Computed values

Q: What does LDA give for tetragonal Ni₃Co₄Ru intermetallic (P4/mmm, No. 123)?
A: The DOS near EF (about ±0.4 eV) is 1.504 states/eV per atom, the near-EF spin polarization is -29.30 % and the highest spin moment of any atom is 1.220 μB.

Task: estimate the HSE06 result for rhombohedral ordered Cd₀.₈₇₅Hg₀.₁₂₅S₀.₈₇₅Se₀.₁₂₅ (R3m, No. 160).
Answer: theoretical maximum bandgap in the neighbourhood of the Fermi energy 1.090 eV and theoretical energy separation between the highest filled and lowest empty states 1.090 eV

Task: estimate the HSE06 result for a (101̄0)-oriented surface of hexagonal YSc₂Al₆ intermetallic (P6/mmm, No. 191) (13.4 Å thin film) (remark: doubtful: it includes the strain energy of another functional's geometry).
Answer: surface formation energy 1.33 J/m²

Task: estimate the HSE06 result for the (11-20) surface of Ba2Pd6CuP (R-3m) (6.8 Å film) (remark: doubtful: it includes the strain energy of another functional's geometry).
Answer: surface formation energy 0.73 J/m²

Q: What does LDA give for Bi substituting for Sb in Zr5Sb3As (P63/mcm) (1 in 12)?
A: The DOS near EF (about ±0.4 eV) is 0.575 states/eV per atom.

Q: What does HSE06 give for ZrNb2CN2 (P-3m1)?
A: The theoretical band gap is 0.00 eV.

Task: estimate the r2SCAN result for a (100)-oriented surface of tetragonal lanthanum platinum zinc silicide (LaPt₂ZnSi) (P4/nmm, No. 129) (8.4 Å thin film).
Answer: work function 3.64 eV

Q: What does r2SCAN give for rhombohedral BaAgZn₂ intermetallic (R3m, No. 160)?
A: The DOS near EF (about ±0.4 eV) is 0.561 states/eV per atom.

Q: What does HSE06 give for a (010)-oriented surface of monoclinic manganese titanium sulfide (Mn₂TiS₄) (Cm, No. 8) (4.8 Å thin film)?
A: The highest spin moment of any atom is 3.761 μB.

Q: What does r2SCAN give for rhombohedral ordered ScSe₀.₅S₀.₅ (R3m, No. 160)?
A: The atomic volume is 19.0 Å3/atom.

Task: estimate the HSE12s result for the (11-20) surface of CsRbHCl (R3m) (6.8 Å film).
Answer: theoretical direct band gap 3.318 eV

Q: What does MACE-MPA-0 (machine-learned potential) give for monoclinic Hf₅TeSe₇ (Cm, No. 8)?
A: The atomic volume is 24.3 Å3/atom.

Task: estimate the r²SCAN+SOC result for tetragonal ordered Hf₀.₅Ti₀.₅Ag₅ (I4/mmm, No. 139).
Answer: atomic volume 17.5 Å3/atom

Q: What does r²SCAN+rVV10 give for the (110) surface of Cs2TlMnCl6 (Fm-3m) (7.5 Å film) (remark: doubtful: it includes the strain energy of another functional's geometry)?
A: The surface formation energy is 0.27 J/m².

Q: What does PBEsol give for the (110) surface of SrLa5In4 (P4/mmm) (11.0 Å film)?
A: The surface formation energy is 0.76 J/m².

Task: estimate the rev-vdW-DF2 result for a phosphorus atom occupying a sulfur lattice site in cubic calcium palladium sulfide (CaPd₃S₄) (Pm3̄n, No. 223) (1/16 substitution) (remark: doubtful: the moment doesn't fit the electron count, so bands are partly filled on this k-mesh).
Answer: net magnetic moment of the simulation cell (spin only) 0.777 μB and highest spin moment of any atom 0.209 μB